Calculated properties

amorphous oxide of In and Ga in the atomic ratio 1:1, O atom (bonded to 1 In and 2 Ga; 2.66 Å from the defect) at interstitial H (charge -1; as H on metal; nearest metals Ga at 1.5 Å, In at 1.9 Å, In at 3.1 Å, Ga at 3.2 Å and Ga at 3.2 Å)
functional: LAK on r2SCAN geometries
remark: such values missed their lab check; a learned potential made the glass; usually not the lowest form at this charge
¹⁷O quadrupolar coupling constant C_Q: 5.79 MHz